{"compound": "cesium tetrabromozincate", "space_group": "No. 62", "system": "[010] axis strained by +1.5%, remaining dimensions unchanged", "method": "GGA-PBE", "hole mass (harmonic mean over directions) [m_e]": 1.293, "energy relative to the unstrained cell [meV/atom]": 0.288, "uniaxial stress, positive in tension [GPa]": 0.219}